First-principles data

Within r²SCAN+rVV10, the band of the bend of OH bonded to two Hf (mixed with the antisymmetric Hf-O stretch of O bonded to two Hf; the 2nd highest in wavenumber of 4 such; 2 modes per cell) at the reacting site after the step O-H* + HfCl4 → O-HfCl3* + HCl on amorphous HfO2 with 6.7 OH per nm² (1.2 nm² cell) (remark: not checked against measurements; one small patch, and a learned potential made the glass; the product may have lower forms) is found to have a surface-normal component of the infrared intensity per cell of 62 km/mol.
Within PBEsol, the band of the Si-N stretch of NH2 bonded to Hf and Si (one mode per cell) at the reacting site after the step N-H* + Hf(NEtMe)4 → N-Hf(NEtMe)3* + HNEtMe on (101)-oriented alpha-cristobalite SiO2 with 4.9 surface NH2 sites per nm² (cell area 1.6 nm²) (remark: not checked against measurements; one of several forms of this termination; the product may have lower forms; less sure, as it couples to atoms that were held) is found to have a surface-normal component of the infrared intensity per cell of 67 km/mol.